DFT results

tetragonal CeCu4Al8 in I4/mmm, tetragonal, face: (0 0 1) | a learned potential, on slabs that it relaxed and DFT didn't | mean surface energy of the equilibrium shape, from slabs that a learned potential relaxed and DFT didn't: 1.37 J/m² | share of the equilibrium shape on its main form of face, from slabs that a learned potential relaxed and DFT didn't: 29 % | flatness of the equilibrium shape, from slabs that a learned potential relaxed and DFT didn't: 1 | elongation of the equilibrium shape, from slabs that a learned potential relaxed and DFT didn't: 1.03 | sphericity of the equilibrium shape, from slabs that a learned potential relaxed and DFT didn't: 0.96 | share of the equilibrium shape on {001}, from slabs that a learned potential relaxed and DFT didn't: 1.4 %
corundum-type Mg4Ta2O9 | a learned potential, on slabs that it relaxed and DFT didn't | mean surface energy of the equilibrium shape, from slabs that a learned potential relaxed and DFT didn't: 1.39 J/m² | share of the equilibrium shape on its main form of face, from slabs that a learned potential relaxed and DFT didn't: 45 % | flatness of the equilibrium shape, from slabs that a learned potential relaxed and DFT didn't: 1.044 | elongation of the equilibrium shape, from slabs that a learned potential relaxed and DFT didn't: 1 | sphericity of the equilibrium shape, from slabs that a learned potential relaxed and DFT didn't: 0.92
Li13Sn5 in P-3m1 | a learned potential, on slabs that it relaxed and DFT didn't | mean surface energy of the equilibrium shape, from slabs that a learned potential relaxed and DFT didn't: 0.69 J/m² | share of the equilibrium shape on its main form of face, from slabs that a learned potential relaxed and DFT didn't: 38 % | flatness of the equilibrium shape, from slabs that a learned potential relaxed and DFT didn't: 1.109 | elongation of the equilibrium shape, from slabs that a learned potential relaxed and DFT didn't: 1 | sphericity of the equilibrium shape, from slabs that a learned potential relaxed and DFT didn't: 0.92
monoclinic Ag2InTe3 in Cc, monoclinic | a learned potential, on slabs that it relaxed and DFT didn't | mean surface energy of the equilibrium shape, from slabs that a learned potential relaxed and DFT didn't: 0.32 J/m² | share of the equilibrium shape on its main form of face, from slabs that a learned potential relaxed and DFT didn't: 21 % | flatness of the equilibrium shape, from slabs that a learned potential relaxed and DFT didn't: 1.221 | elongation of the equilibrium shape, from slabs that a learned potential relaxed and DFT didn't: 1.01 | sphericity of the equilibrium shape, from slabs that a learned potential relaxed and DFT didn't: 0.93
orthorhombic Ni5ZrO4(BO3)2 in Pnma, orthorhombic | a learned potential, on slabs that it relaxed and DFT didn't | mean surface energy of the equilibrium shape, from slabs that a learned potential relaxed and DFT didn't: 1.56 J/m² | share of the equilibrium shape on its main form of face, from slabs that a learned potential relaxed and DFT didn't: 36 % | flatness of the equilibrium shape, from slabs that a learned potential relaxed and DFT didn't: 1.28 | elongation of the equilibrium shape, from slabs that a learned potential relaxed and DFT didn't: 1.21 | sphericity of the equilibrium shape, from slabs that a learned potential relaxed and DFT didn't: 0.887
stannite Cu2HgGeTe4 in I-42m | a learned potential, on slabs that it relaxed and DFT didn't | mean surface energy of the equilibrium shape, from slabs that a learned potential relaxed and DFT didn't: 0.48 J/m² | share of the equilibrium shape on its main form of face, from slabs that a learned potential relaxed and DFT didn't: 29 % | flatness of the equilibrium shape, from slabs that a learned potential relaxed and DFT didn't: 1.17 | elongation of the equilibrium shape, from slabs that a learned potential relaxed and DFT didn't: 1 | sphericity of the equilibrium shape, from slabs that a learned potential relaxed and DFT didn't: 0.96
tetragonal MgC2 in P4_2/mnm, tetragonal, face: (0 0 1) | a learned potential, on slabs that it relaxed and DFT didn't | mean surface energy of the equilibrium shape, from slabs that a learned potential relaxed and DFT didn't: 0.72 J/m² | share of the equilibrium shape on its main form of face, from slabs that a learned potential relaxed and DFT didn't: 51 % | flatness of the equilibrium shape, from slabs that a learned potential relaxed and DFT didn't: 1.74 | elongation of the equilibrium shape, from slabs that a learned potential relaxed and DFT didn't: 1 | sphericity of the equilibrium shape, from slabs that a learned potential relaxed and DFT didn't: 0.86 | share of the equilibrium shape on {001}, from slabs that a learned potential relaxed and DFT didn't: 39.9 %
TlNi2Se2 in I4/mmm | a learned potential, on slabs that it relaxed and DFT didn't | mean surface energy of the equilibrium shape, from slabs that a learned potential relaxed and DFT didn't: 0.48 J/m² | share of the equilibrium shape on its main form of face, from slabs that a learned potential relaxed and DFT didn't: 54 % | flatness of the equilibrium shape, from slabs that a learned potential relaxed and DFT didn't: 1.52 | elongation of the equilibrium shape, from slabs that a learned potential relaxed and DFT didn't: 1 | sphericity of the equilibrium shape, from slabs that a learned potential relaxed and DFT didn't: 0.90
NASICON-type Nb2(PO4)3, face: (1 0 4) | a learned potential, on slabs that it relaxed and DFT didn't | mean surface energy of the equilibrium shape, from slabs that a learned potential relaxed and DFT didn't: 0.90 J/m² | share of the equilibrium shape on its main form of face, from slabs that a learned potential relaxed and DFT didn't: 38 % | flatness of the equilibrium shape, from slabs that a learned potential relaxed and DFT didn't: 1.105 | elongation of the equilibrium shape, from slabs that a learned potential relaxed and DFT didn't: 1 | sphericity of the equilibrium shape, from slabs that a learned potential relaxed and DFT didn't: 0.94 | share of the equilibrium shape on {104}, from slabs that a learned potential relaxed and DFT didn't: 10 %
triclinic CaSi2O5 in P-1, triclinic | a learned potential, on slabs that it relaxed and DFT didn't | mean surface energy of the equilibrium shape, from slabs that a learned potential relaxed and DFT didn't: 1.17 J/m² | share of the equilibrium shape on its main form of face, from slabs that a learned potential relaxed and DFT didn't: 29 % | flatness of the equilibrium shape, from slabs that a learned potential relaxed and DFT didn't: 1.377 | elongation of the equilibrium shape, from slabs that a learned potential relaxed and DFT didn't: 1.11 | sphericity of the equilibrium shape, from slabs that a learned potential relaxed and DFT didn't: 0.89
orthorhombic SrZrO3 in Pnma, orthorhombic, face: (0 1 1) | a learned potential, on slabs that it relaxed and DFT didn't | mean surface energy of the equilibrium shape, from slabs that a learned potential relaxed and DFT didn't: 1.46 J/m² | share of the equilibrium shape on its main form of face, from slabs that a learned potential relaxed and DFT didn't: 41 % | flatness of the equilibrium shape, from slabs that a learned potential relaxed and DFT didn't: 1 | elongation of the equilibrium shape, from slabs that a learned potential relaxed and DFT didn't: 1.01 | sphericity of the equilibrium shape, from slabs that a learned potential relaxed and DFT didn't: 0.94 | share of the equilibrium shape on {011}, from slabs that a learned potential relaxed and DFT didn't: 0.00 %
Zn3BeTe4 in P-43m, face: (1 1 1) | a learned potential, on slabs that it relaxed and DFT didn't | mean surface energy of the equilibrium shape, from slabs that a learned potential relaxed and DFT didn't: 0.47 J/m² | share of the equilibrium shape on its main form of face, from slabs that a learned potential relaxed and DFT didn't: 99 % | flatness of the equilibrium shape, from slabs that a learned potential relaxed and DFT didn't: 1 | elongation of the equilibrium shape, from slabs that a learned potential relaxed and DFT didn't: 1 | sphericity of the equilibrium shape, from slabs that a learned potential relaxed and DFT didn't: 0.908 | share of the equilibrium shape on {111}, from slabs that a learned potential relaxed and DFT didn't: 0.00 %
trigonal ordered Mg0.125Cd0.875O in P3m1, trigonal | a learned potential, on slabs that it relaxed and DFT didn't | mean surface energy of the equilibrium shape, from slabs that a learned potential relaxed and DFT didn't: 1.18 J/m² | share of the equilibrium shape on its main form of face, from slabs that a learned potential relaxed and DFT didn't: 41 % | flatness of the equilibrium shape, from slabs that a learned potential relaxed and DFT didn't: 1 | elongation of the equilibrium shape, from slabs that a learned potential relaxed and DFT didn't: 1.3 | sphericity of the equilibrium shape, from slabs that a learned potential relaxed and DFT didn't: 0.939
VPt8 in I4/mmm, face: (0 0 1) | a learned potential, on slabs that it relaxed and DFT didn't | mean surface energy of the equilibrium shape, from slabs that a learned potential relaxed and DFT didn't: 2.44 J/m² | share of the equilibrium shape on its main form of face, from slabs that a learned potential relaxed and DFT didn't: 56 % | flatness of the equilibrium shape, from slabs that a learned potential relaxed and DFT didn't: 1 | elongation of the equilibrium shape, from slabs that a learned potential relaxed and DFT didn't: 1.08 | sphericity of the equilibrium shape, from slabs that a learned potential relaxed and DFT didn't: 0.94 | share of the equilibrium shape on {001}, from slabs that a learned potential relaxed and DFT didn't: 3.3 %
tetragonal Ti5Co3 in P4/mmm, tetragonal | a learned potential, on slabs that it relaxed and DFT didn't | mean surface energy of the equilibrium shape, from slabs that a learned potential relaxed and DFT didn't: 2.36 J/m² | share of the equilibrium shape on its main form of face, from slabs that a learned potential relaxed and DFT didn't: 42 % | flatness of the equilibrium shape, from slabs that a learned potential relaxed and DFT didn't: 1.011 | elongation of the equilibrium shape, from slabs that a learned potential relaxed and DFT didn't: 1 | sphericity of the equilibrium shape, from slabs that a learned potential relaxed and DFT didn't: 0.95
orthorhombic CrO2 in Pnma, orthorhombic | a learned potential, on slabs that it relaxed and DFT didn't | mean surface energy of the equilibrium shape, from slabs that a learned potential relaxed and DFT didn't: 0.85 J/m² | share of the equilibrium shape on its main form of face, from slabs that a learned potential relaxed and DFT didn't: 26 % | flatness of the equilibrium shape, from slabs that a learned potential relaxed and DFT didn't: 1.2 | elongation of the equilibrium shape, from slabs that a learned potential relaxed and DFT didn't: 1.06 | sphericity of the equilibrium shape, from slabs that a learned potential relaxed and DFT didn't: 0.95
Ta3AlB8 in P6/mmm, face: (1 0 4) | a learned potential, on slabs that it relaxed and DFT didn't | mean surface energy of the equilibrium shape, from slabs that a learned potential relaxed and DFT didn't: 1.97 J/m² | share of the equilibrium shape on its main form of face, from slabs that a learned potential relaxed and DFT didn't: 62 % | flatness of the equilibrium shape, from slabs that a learned potential relaxed and DFT didn't: 1.9 | elongation of the equilibrium shape, from slabs that a learned potential relaxed and DFT didn't: 1 | sphericity of the equilibrium shape, from slabs that a learned potential relaxed and DFT didn't: 0.87 | share of the equilibrium shape on {104}, from slabs that a learned potential relaxed and DFT didn't: 62 %
NbS in P-6m2 | a learned potential, on slabs that it relaxed and DFT didn't | mean surface energy of the equilibrium shape, from slabs that a learned potential relaxed and DFT didn't: 1.541 J/m² | share of the equilibrium shape on its main form of face, from slabs that a learned potential relaxed and DFT didn't: 57 % | flatness of the equilibrium shape, from slabs that a learned potential relaxed and DFT didn't: 1.1 | elongation of the equilibrium shape, from slabs that a learned potential relaxed and DFT didn't: 1 | sphericity of the equilibrium shape, from slabs that a learned potential relaxed and DFT didn't: 0.95
hexagonal AlTe in P6_3/mmc, hexagonal, face: (2 1 3) | a learned potential, on slabs that it relaxed and DFT didn't | mean surface energy of the equilibrium shape, from slabs that a learned potential relaxed and DFT didn't: 0.26 J/m² | share of the equilibrium shape on its main form of face, from slabs that a learned potential relaxed and DFT didn't: 70 % | flatness of the equilibrium shape, from slabs that a learned potential relaxed and DFT didn't: 5.02 | elongation of the equilibrium shape, from slabs that a learned potential relaxed and DFT didn't: 1 | sphericity of the equilibrium shape, from slabs that a learned potential relaxed and DFT didn't: 0.63 | share of the equilibrium shape on {213}, from slabs that a learned potential relaxed and DFT didn't: 12 %
C49 ZrSi2, face: (0 1 0) | a learned potential, on slabs that it relaxed and DFT didn't | mean surface energy of the equilibrium shape, from slabs that a learned potential relaxed and DFT didn't: 1.90 J/m² | share of the equilibrium shape on its main form of face, from slabs that a learned potential relaxed and DFT didn't: 17 % | flatness of the equilibrium shape, from slabs that a learned potential relaxed and DFT didn't: 1.11 | elongation of the equilibrium shape, from slabs that a learned potential relaxed and DFT didn't: 1.03 | sphericity of the equilibrium shape, from slabs that a learned potential relaxed and DFT didn't: 0.97 | share of the equilibrium shape on {010}, from slabs that a learned potential relaxed and DFT didn't: 5 %
orthorhombic Sc7SbSe5 in Cmcm, orthorhombic | a learned potential, on slabs that it relaxed and DFT didn't | mean surface energy of the equilibrium shape, from slabs that a learned potential relaxed and DFT didn't: 0.92 J/m² | share of the equilibrium shape on its main form of face, from slabs that a learned potential relaxed and DFT didn't: 49 % | flatness of the equilibrium shape, from slabs that a learned potential relaxed and DFT didn't: 1.008 | elongation of the equilibrium shape, from slabs that a learned potential relaxed and DFT didn't: 1.14 | sphericity of the equilibrium shape, from slabs that a learned potential relaxed and DFT didn't: 0.89
monoclinic BaIn2P2 in P2_1/m, monoclinic | a learned potential, on slabs that it relaxed and DFT didn't | mean surface energy of the equilibrium shape, from slabs that a learned potential relaxed and DFT didn't: 0.60 J/m² | share of the equilibrium shape on its main form of face, from slabs that a learned potential relaxed and DFT didn't: 59 % | flatness of the equilibrium shape, from slabs that a learned potential relaxed and DFT didn't: 1.05 | elongation of the equilibrium shape, from slabs that a learned potential relaxed and DFT didn't: 1.09 | sphericity of the equilibrium shape, from slabs that a learned potential relaxed and DFT didn't: 0.834
triclinic Ba4VN4 in P-1, triclinic | a learned potential, on slabs that it relaxed and DFT didn't | mean surface energy of the equilibrium shape, from slabs that a learned potential relaxed and DFT didn't: 0.59 J/m² | share of the equilibrium shape on its main form of face, from slabs that a learned potential relaxed and DFT didn't: 23 % | flatness of the equilibrium shape, from slabs that a learned potential relaxed and DFT didn't: 1.32 | elongation of the equilibrium shape, from slabs that a learned potential relaxed and DFT didn't: 1.188 | sphericity of the equilibrium shape, from slabs that a learned potential relaxed and DFT didn't: 0.91
rhombohedral BiFeO3 | a learned potential, on slabs that it relaxed and DFT didn't | mean surface energy of the equilibrium shape, from slabs that a learned potential relaxed and DFT didn't: 0.997 J/m² | share of the equilibrium shape on its main form of face, from slabs that a learned potential relaxed and DFT didn't: 62 % | flatness of the equilibrium shape, from slabs that a learned potential relaxed and DFT didn't: 1 | elongation of the equilibrium shape, from slabs that a learned potential relaxed and DFT didn't: 1.03 | sphericity of the equilibrium shape, from slabs that a learned potential relaxed and DFT didn't: 0.91
TlC4N4H2 in C2/c | a learned potential, on slabs that it relaxed and DFT didn't | mean surface energy of the equilibrium shape, from slabs that a learned potential relaxed and DFT didn't: 0.21 J/m² | share of the equilibrium shape on its main form of face, from slabs that a learned potential relaxed and DFT didn't: 32 % | flatness of the equilibrium shape, from slabs that a learned potential relaxed and DFT didn't: 1.24 | elongation of the equilibrium shape, from slabs that a learned potential relaxed and DFT didn't: 1.79 | sphericity of the equilibrium shape, from slabs that a learned potential relaxed and DFT didn't: 0.86
Na2Cu(C3H2O3N3)4·6H2O in P-1 | a learned potential, on slabs that it relaxed and DFT didn't | mean surface energy of the equilibrium shape, from slabs that a learned potential relaxed and DFT didn't: 0.28 J/m² | share of the equilibrium shape on its main form of face, from slabs that a learned potential relaxed and DFT didn't: 39 % | flatness of the equilibrium shape, from slabs that a learned potential relaxed and DFT didn't: 2.13 | elongation of the equilibrium shape, from slabs that a learned potential relaxed and DFT didn't: 1.23 | sphericity of the equilibrium shape, from slabs that a learned potential relaxed and DFT didn't: 0.76
hexagonal Au2Sn3 in P6_3/mmc, hexagonal | a learned potential, on slabs that it relaxed and DFT didn't | mean surface energy of the equilibrium shape, from slabs that a learned potential relaxed and DFT didn't: 0.791 J/m² | share of the equilibrium shape on its main form of face, from slabs that a learned potential relaxed and DFT didn't: 21 % | flatness of the equilibrium shape, from slabs that a learned potential relaxed and DFT didn't: 1 | elongation of the equilibrium shape, from slabs that a learned potential relaxed and DFT didn't: 1.13 | sphericity of the equilibrium shape, from slabs that a learned potential relaxed and DFT didn't: 0.98
Mn2B3 in Cmcm, face: (0 1 0) | a learned potential, on slabs that it relaxed and DFT didn't | mean surface energy of the equilibrium shape, from slabs that a learned potential relaxed and DFT didn't: 2.46 J/m² | share of the equilibrium shape on its main form of face, from slabs that a learned potential relaxed and DFT didn't: 55 % | flatness of the equilibrium shape, from slabs that a learned potential relaxed and DFT didn't: 1.107 | elongation of the equilibrium shape, from slabs that a learned potential relaxed and DFT didn't: 1.05 | sphericity of the equilibrium shape, from slabs that a learned potential relaxed and DFT didn't: 0.93 | share of the equilibrium shape on {010}, from slabs that a learned potential relaxed and DFT didn't: 4 %
orthorhombic Ba4Y2Cu6NiO15 in Amm2, orthorhombic | a learned potential, on slabs that it relaxed and DFT didn't | mean surface energy of the equilibrium shape, from slabs that a learned potential relaxed and DFT didn't: 1.13 J/m² | share of the equilibrium shape on its main form of face, from slabs that a learned potential relaxed and DFT didn't: 37 % | flatness of the equilibrium shape, from slabs that a learned potential relaxed and DFT didn't: 1.221 | elongation of the equilibrium shape, from slabs that a learned potential relaxed and DFT didn't: 1.03 | sphericity of the equilibrium shape, from slabs that a learned potential relaxed and DFT didn't: 0.94
tetragonal YFe4P2 in P4_2/mnm, tetragonal | a learned potential, on slabs that it relaxed and DFT didn't | mean surface energy of the equilibrium shape, from slabs that a learned potential relaxed and DFT didn't: 2.11 J/m² | share of the equilibrium shape on its main form of face, from slabs that a learned potential relaxed and DFT didn't: 51 % | flatness of the equilibrium shape, from slabs that a learned potential relaxed and DFT didn't: 1 | elongation of the equilibrium shape, from slabs that a learned potential relaxed and DFT didn't: 1.02 | sphericity of the equilibrium shape, from slabs that a learned potential relaxed and DFT didn't: 0.96
monoclinic Er2Mo2C3 in C2/m, monoclinic | a learned potential, on slabs that it relaxed and DFT didn't | mean surface energy of the equilibrium shape, from slabs that a learned potential relaxed and DFT didn't: 2.16 J/m² | share of the equilibrium shape on its main form of face, from slabs that a learned potential relaxed and DFT didn't: 47 % | flatness of the equilibrium shape, from slabs that a learned potential relaxed and DFT didn't: 1.02 | elongation of the equilibrium shape, from slabs that a learned potential relaxed and DFT didn't: 1.15 | sphericity of the equilibrium shape, from slabs that a learned potential relaxed and DFT didn't: 0.90
tetragonal CuGa3As2Te2 in P-4m2, tetragonal | a learned potential, on slabs that it relaxed and DFT didn't | mean surface energy of the equilibrium shape, from slabs that a learned potential relaxed and DFT didn't: 0.64 J/m² | share of the equilibrium shape on its main form of face, from slabs that a learned potential relaxed and DFT didn't: 49 % | flatness of the equilibrium shape, from slabs that a learned potential relaxed and DFT didn't: 1.501 | elongation of the equilibrium shape, from slabs that a learned potential relaxed and DFT didn't: 1 | sphericity of the equilibrium shape, from slabs that a learned potential relaxed and DFT didn't: 0.91